Formula & Symmetry & Case & Functional & Remark & Result \\
\hline
AlN & P6$_3$mc, no. 186 & ordered Si-for-N substitution (1 per 8 N sites), B4 parent lattice, cell formula Al$_8$N$_7$Si, cell symmetry P3m1, total charge 0, tensile axis [0001], uniaxial stress conditions & r2SCAN meta-GGA & run without spin, though a magnetic state lies lower at the highest stress & transverse strain ε_[2$\bar{1}$$\bar{1}$0] under an applied tensile strain of 10.4% -1.6 %; transverse strain ε_[2$\bar{1}$$\bar{1}$0] under an applied tensile strain of 10.7% -1.6 %; transverse strain ε_[2$\bar{1}$$\bar{1}$0] under an applied tensile strain of 11% -1.6 % \\
the reaction SiICH2CHCH2* → CH2CHCH2* + SiI* on Si-terminated IrSi(011) (axes b < a < c) & - & - & harmonic transition-state theory on rev-vdW-DF2 & this method missed its lab check on barriers; an adsorbate has partly split & 300 °C reverse rate constant per site at unit coverages, log10(k/s⁻¹) 6.7 \\
CsCl-type IrAl(110) under a thin melt-quenched SiO2 layer deposited with about 4 extra O atoms per nm² & - & surface cell of 101 Å², layer of 41 atoms/nm², ensemble average over 2 samples & r²SCAN + Boltzmann transport & this method missed its lab check on pure metals; a learned potential made the layer; a wider cell would probably scatter more & complement of the specularity parameter, 1 - p (0 for specular scattering) 0.486; direction-averaged (ρ − ρ$_{bulk}$)·d per surface of a thick film 21.10 μΩ cm nm; dρ/d(1/t) per surface in the thick-film limit, J ∥ [001] 16.52 μΩ cm nm; dρ/d(1/t) per surface in the thick-film limit, J ∥ [1$\bar{1}$0] 25.52 μΩ cm nm \\
isolated neutral P–P atom pair & - & lowest-lying state found, central collision (b = 0), energy in the centre-of-mass frame & scalar-relativistic CCSD(T) & not checked against measurements & r$_{min}$(E = 1 eV) 1.491 Å; r$_{min}$(E = 3 eV) 1.445 Å; r$_{min}$(E = 10 eV) 1.333 Å; r$_{min}$(E = 30 eV) 1.158 Å; r$_{min}$(E = 100 eV) 0.879 Å; r$_{min}$(E = 300 eV) 0.626 Å \\